compound & symmetry & method & result & observed \\
\hline
TlGeS2 & Pnma & r²SCAN+rVV10 & mean electron mass 0.52 electron masses & - \\
C24H30Fe4O14 & P-1 & r²SCAN+rVV10 & electrons per atom (filled shells, O 2p) 4.8; band centre from the valence band top (filled shells, O 2p) -5.26 eV & - \\
Ca3OSe2 & C2/c & r2SCAN meta-GGA & mean electron mass 1.10 electron masses & - \\
copper silver selenide (AgCuSe) & Cm & r²SCAN+rVV10 & shear modulus 14.5 GPa; Young's modulus 39.1 GPa; Poisson ratio 0.35; density 6.90 g/cm³; hydrostatic bulk modulus 40.6 GPa; universal anisotropy index 3.3 & AgCuSe (eucairite): density 7.7 g/cm³ \\